Calculations on the Y5Re2O12(11-2) surface (space group C2/m) with r²SCAN yield a γ_surf of 1.00 J m-2.

With r2SCAN+rVV10, we obtain for the NiAs-type CoSb(20-21) surface (space group P63/mmc) (alt. termination) a γ_surf of 1.58 J m-2.

Calculations on the LiSrPd2As2(01-12) surface (space group P-3m1) with r²SCAN yield a γ_surf of 0.66 J m-2.

With r²SCAN, we obtain for the Pd4AuB(001) surface (space group C2/m) a γ_surf of 1.49 J m-2.

Calculations on the Ag2HgSnTe2S2(100) surface (space group C2) with r2SCAN+rVV10 (remark: may be polar) yield a γ_surf of 0.73 J m-2.

Calculations on the In3AsS3(310) surface (space group Cm) with r²SCAN yield a γ_surf of 0.48 J m-2.

Calculations on the Co2ZnSi(331) surface (space group Fm-3m) (nonmagnetic calculation) with PBEsol yield a γ_surf of 2.17 J m-2.

With r2SCAN+rVV10, we obtain for the BiSc6Te5(10-1) surface (space group C2/m) a γ_surf of 0.58 J m-2.